Calculated properties

[r2SCAN] amorphous InGaZnO4 of low density (4.75 g/cm³), In atom (bonded to 5 O at 2.12 to 2.18 Å), defect-free, quenched sample 3 (remark: such values missed their lab check, which had only other elements; a learned potential made the glass): quadrupole coupling constant C_Q of ¹¹⁵In = -39 MHz, quadrupolar asymmetry = 0.38